| formula | symmetry | theory | remark | magnetization M [μ_B/atom] |
|---|---|---|---|---|
| lithium palladium antimonide LiPd2Sb2 | P-6m2, #187 | r²SCAN | - | 0.00 |
| Ag2HgSnSeS3 | Cm | HSEsol | - | 0.00 |
| yttrium hafnium nitride YHfN2 | R-3m, #166 | LDA | - | 0.00 |
| PrGeSi | Imma, #74 | r²SCAN | 4f moments left out | 0.00 |